DFT results

Calculations on the Ti_Hf defect in baddeleyite-type hafnium oxide (N↑ − N↓ equivalent to 1 μB at q = -1 and 2 μB at q = -2) with DD-r²SCAN + one-dimensional multiphonon theory with HSE06 coupling (remark: such values missed their lab check badly, and real capture can be far faster) yield an electron trapping cross-section at room temperature, direct multiphonon mechanism, trap charge -1 before capture of 1.8e-16 cm².
Calculations on interstitial Ga in InGaZnO4 (P2/m) (with its cations ordered, net spin 0 μB at charge +3 and 1 μB at charge +2, in a metastable form at charge +3) with DD-r²SCAN + one-dimensional multiphonon theory with HSE06 coupling (remark: the same atoms are lower as another defect; one charge is never the lowest (negative U); from an extrapolated curve; near or past the s-wave limit, so it only shows fast capture; such values missed their lab check badly, and real capture can be far faster) yield an electron trapping cross-section at room temperature, direct multiphonon mechanism, trap charge +3 before capture of 1.9e-11 cm².
With HISS + one-dimensional multiphonon theory with HSE06 coupling, we obtain for the Si_C defect in 4H-silicon carbide (P63mc) (C_k site, net magnetic moment 1 μB when the charge is +1 and 0 μB when it is 0) (remark: from an extrapolated curve; near or past the s-wave limit, so it only shows fast capture; such values missed their lab check badly, and real capture can be far faster) a σp (direct multiphonon, 300 K, q = 0) of 3.9e-14 cm².
Calculations on Ge on N's site in wurtzite GaN (P63mc) (net spin 3 μB at charge +2 and 2 μB at charge +1, in a metastable form at charge +1) with DD-r²SCAN + one-dimensional multiphonon theory with HSE06 coupling (remark: the carrier changes its orbital on the way; such values missed their lab check badly, and real capture can be far faster) yield a σp (direct multiphonon, 300 K, q = +1) of 6.3e-19 cm².
Calculations on a nearest-neighbor Sb_Si–H_i pair in silicon (N↑ − N↓ equivalent to 0 μB at q = +2 and 1 μB at q = +1) with DD-r²SCAN + one-dimensional multiphonon theory with HSE06 coupling (remark: one charge is never the lowest (negative U); the pair isn't bound at some charges; from an extrapolated curve; other routes probably dominate; such values missed their lab check badly, and real capture can be far faster) yield an electron trapping cross-section at room temperature, direct multiphonon mechanism, trap charge +2 before capture of 1.5e-20 cm².